{"compound": "CH2CC(O)O* → CHCC(O)O* + H* on Ir(100)", "method": "rev-vdW-DF2", "remark": "this method missed its lab check", "forward activation barrier from the adsorbed reactant [eV]": 0.46}
{"compound": "RhCl(CO)2(a) → RhCl(CO)(a) + CO(a) on Rh(211) precovered with 7.5 × 10¹⁴ NH/cm²", "system": "surface cell area 1.07 nm²", "method": "RPBE//rev-vdW-DF2", "remark": "the layer rearranges into a higher form than its reference, and a lower one may exist; an adsorbed state may be short-lived", "forward activation barrier from the adsorbed reactant [eV]": 0.21}